{"formula": "Ba2ScO4", "sg": "I4/mmm", "xc": "r²SCAN", "shear modulus of elasticity [GPa]": 45, "tensile modulus [GPa]": 117}
{"formula": "AlYTe3", "sg": "#36", "xc": "r2SCAN+rVV10", "shear modulus of elasticity [GPa]": 13, "tensile modulus [GPa]": 33}
{"formula": "Nb7TiLa4Li8O28", "sg": "#6", "xc": "r²SCAN", "shear modulus of elasticity [GPa]": 74, "tensile modulus [GPa]": 185}
{"formula": "Ru6NiTa5", "sg": "#71", "xc": "r²SCAN", "shear modulus of elasticity [GPa]": 78, "tensile modulus [GPa]": 213}
{"formula": "In2MgC2", "sg": "#164", "xc": "r²SCAN", "shear modulus of elasticity [GPa]": 30, "tensile modulus [GPa]": 83}
{"formula": "Ti2HfC3", "sg": "#164", "xc": "r²SCAN", "shear modulus of elasticity [GPa]": 189, "tensile modulus [GPa]": 453}
{"formula": "RuLa4", "sg": "#141", "xc": "r²SCAN", "shear modulus of elasticity [GPa]": 16, "tensile modulus [GPa]": 40}
{"formula": "Ti4MnNiZnMgO12", "sg": "#1", "xc": "r2SCAN+U", "shear modulus of elasticity [GPa]": 80, "tensile modulus [GPa]": 209}
{"formula": "Ca2SnGe2", "sg": "P4/mbm", "xc": "r2SCAN+rVV10", "shear modulus of elasticity [GPa]": 30.7, "tensile modulus [GPa]": 77}
{"formula": "Al6C3N2", "sg": "#166", "xc": "r²SCAN", "shear modulus of elasticity [GPa]": 119, "tensile modulus [GPa]": 292}
{"formula": "Sb2TeSe2", "sg": "#160", "xc": "r2SCAN+rVV10", "shear modulus of elasticity [GPa]": 21, "tensile modulus [GPa]": 52}
{"formula": "HfNi4P2", "sg": "P42/mnm", "xc": "r²SCAN", "shear modulus of elasticity [GPa]": 87, "tensile modulus [GPa]": 230}
{"formula": "Gd2Mo2O7", "sg": "I41/a", "xc": "r2SCAN+U", "shear modulus of elasticity [GPa]": 90, "tensile modulus [GPa]": 234}
{"formula": "V6CdCu9Rb2O26", "sg": "#6", "xc": "r2SCAN+U", "shear modulus of elasticity [GPa]": 27, "tensile modulus [GPa]": 73}
{"formula": "NiCsO2", "sg": "#12", "xc": "r²SCAN", "shear modulus of elasticity [GPa]": 13, "tensile modulus [GPa]": 36}
{"formula": "V7Ti", "sg": "#166", "xc": "PBEsol", "shear modulus of elasticity [GPa]": 28, "tensile modulus [GPa]": 80}
{"formula": "BaCsF3", "sg": "#161", "xc": "r2SCAN+rVV10", "shear modulus of elasticity [GPa]": 8, "tensile modulus [GPa]": 22}
{"formula": "Al2GeTe", "sg": "#122", "xc": "r2SCAN+rVV10", "shear modulus of elasticity [GPa]": 33, "tensile modulus [GPa]": 82}
{"formula": "Sn3Zr5O", "sg": "#193", "xc": "PBEsol", "shear modulus of elasticity [GPa]": 72, "tensile modulus [GPa]": 183}
{"formula": "Sr2HCl2F", "sg": "P4/nmm", "xc": "r²SCAN", "shear modulus of elasticity [GPa]": 27, "tensile modulus [GPa]": 68}
{"formula": "Ga5Pt2La", "sg": "#71", "xc": "r²SCAN", "shear modulus of elasticity [GPa]": 44.6, "tensile modulus [GPa]": 117}
{"formula": "C2ONSF", "sg": "#29", "xc": "r2SCAN+D4", "shear modulus of elasticity [GPa]": 4, "tensile modulus [GPa]": 12}
{"formula": "SnIn4Co2Hf4", "sg": "#10", "xc": "r²SCAN", "shear modulus of elasticity [GPa]": 62, "tensile modulus [GPa]": 155}
{"formula": "TbMnO3", "sg": "Pnma", "xc": "r2SCAN+U", "shear modulus of elasticity [GPa]": 79, "tensile modulus [GPa]": 206}